crystal; symmetry; case; theory; result
MgAg2Zn6 intermetallic; C2/m; -; SevenNet-0 (machine-learned potential); heat of formation -0.06 eV atom⁻¹
yttrium gallium aluminum nitride YGaAl2N4; C2/m; -; SevenNet-0 (machine-learned potential); lowest Γ-point phonon frequency excluding acoustic modes (imaginary reported as negative) 125.0 cm^-1
Ca4ZnCu5In2; Amm2; -; r²SCAN; "density ρ 5.485 g/cc; nearest-neighbor distance averaged over all atoms 2.802 Å; lattice parameter along the a axis 8.820 Å; b 5.552 Å; cell length c 9.558 Å; avg. NN distance at the In site (6 neighbors) 2.775 Å"
Li10Zn4O9; P42/nmc; +1% biaxial strain in the (001) plane; r²SCAN; average volume per atom 9.5 Å³/atom
vanadium platinum sulfide VPt2S6; P-3m1; at 8 GPa; rev-vdW-DF2; "electronic density of states near the Fermi level (within about 0.2 eV) 0.305 states/eV per atom; spin polarization near the Fermi level 62.79 %; highest spin moment of any atom 1.241 μ_B; magnetocrystalline anisotropy per atom (positive favours an easy axis over an easy plane) 0.018 meV per atom; Ku 0.182 MJ/m³; mL (most magnetic element) -0.026 μ_B"
Th2NiSnN2As2; P-4m2; -; BEEF-vdW; "spectral reflectance at 589 nm 43.47 %; refractive index at 589 nm 4.311; extinction coefficient at 589 nm 1.516; refractive index at 193 nm 1.160; extinction coefficient at 193 nm 2.271"
BaCdAsF; P4/nmm; -; PBEsol; lowest Γ-point phonon frequency excluding acoustic modes (imaginary reported as negative) 58.74 cm^-1
Ta3Pd intermetallic; Pm-3n; -; SevenNet-0 (machine-learned potential); heat of formation -0.16 eV atom⁻¹